Simulation summary

## In2PAs (R3m)
PBE+D3(BJ) results
remark: doubtful: it includes the strain energy of another functional's geometry
formation enthalpy: -0.2 eV per atom

## NiPd2PtSi4 (Pm)
PET-OMat-S (machine-learned potential) results
formation enthalpy: -0.5 eV per atom

## GaGe (P63/mmc)
DFT-r2SCAN results
formation enthalpy: 0.2 eV per atom

## HfMoSi (F-43m)
DFT-PBEsol results
remark: doubtful: it includes the strain energy of another functional's geometry
formation enthalpy: 0.4 eV per atom

## Zr2VCN2 (I4mm)
MACE-MPA-0 (machine-learned potential) results
formation enthalpy: -1.2 eV per atom

## InCo6ScN2 (P4/mmm)
DFT-r2SCAN results
remark: doubtful: it includes the strain energy of another functional's geometry
formation enthalpy: -0.2 eV per atom

## WZrSi (P3m1)
SCAN results
formation enthalpy: 0.1 eV per atom

## L12 PtFe3
MACE-MPA-0 (machine-learned potential) results
formation enthalpy: -0.1 eV per atom